## (2×1)-reconstructed Si(100) carrying one Cl on every dimer atom, etch step Cl2(g) → Cl (held as an anion, near the surface but with no covalent bond to it) + Cl (on a further Si and a further Si), with the surface's Si-Si parted (the first reaction of Cl2 near the Si-Si back bond of (*Si)SiCl3; once the site has reacted with 2 Cl2), periodic surface cell, 1.18 nm² in area
HSE06-D3(BJ)//r2SCAN+rVV10 results
remark: r2SCAN+rVV10 missed its lab check on barriers; a higher saddle may lie on the way; another bond may react more easily; includes the strain of a crowded layer
activation barrier (from the adsorbed state): 1.12 eV
transition-state energy (relative to the separated reactants): 0.91 eV
reverse barrier: 0.22 eV
overall barrier (largest rise from any state to a later one): 1.12 eV

## dried amorphous SiO2 surface exposing strained Si sites (free OH density 1.4 nm⁻²), reaction O-H* + PCl3 → O-PCl2* + HCl, 1.45 nm² of surface per supercell
ωB97M-V//r2SCAN+rVV10 results
remark: r2SCAN+rVV10 missed its lab check on barriers; one patch of a glass that a learned potential made; the slab has a lower form
activation barrier (from the adsorbed state): 1.52 eV
transition-state energy (relative to the separated reactants): 0.86 eV